Simulation summary

crystal	case	functional	remark	result
amorphous SiO2 with 4.1 OH per nm²	reaction O-H* + SiH3(NEt2) → O-SiH3* + HNEt2 (first ligand exchange), 1.45 nm² cell	transition-state theory on rev-vdW-DF2//r2SCAN+rVV10	r2SCAN+rVV10 missed its lab check on barriers; one patch of a glass that a learned potential made; the products lie above the transition state	log10 k (s⁻¹) for barrier crossing starting from an intermediate, 100 °C 6.1; log10 k (s⁻¹) for barrier crossing starting from an intermediate, 200 °C 7.3; log10 k (s⁻¹) for barrier crossing starting from an intermediate, 300 °C 8.2; log10 k (s⁻¹) for barrier crossing starting from an intermediate, 400 °C 8.7
clean Si(001)-2×1	reaction GeH3SiH3(g) → GeH3* + SiH3* (dissociative adsorption; the two halves go to opposite ends of two neighbouring dimers) at whichever two nearby dimer atoms give the lowest path (bare Si and bare Si), 2.36 nm² cell	transition-state theory on rev-vdW-DF2//r2SCAN+rVV10	r2SCAN+rVV10 missed its lab check on barriers; other bonds change too	log₁₀ of the first-order rate constant for reaction from the adsorbed state, in s⁻¹, at 800 °C 10.8; log₁₀ of the first-order rate constant for reaction from the adsorbed state, in s⁻¹, at 1000 °C 11.1
clean Si(001)-2×1, with one Ge atom in the nearest like top site that isn't bonded to the site	reaction Si2H6(g) → Si2H5* + H* (dissociative adsorption) at the two atoms of one dimer (bare Si and bare Si), 2.36 nm² cell	transition-state theory on r2SCAN+rVV10	this method missed its lab check on barriers	log₁₀ of the first-order rate constant for reaction from the adsorbed state, in s⁻¹, at 800 °C 10.7; log₁₀ of the first-order rate constant for reaction from the adsorbed state, in s⁻¹, at 1000 °C 10.8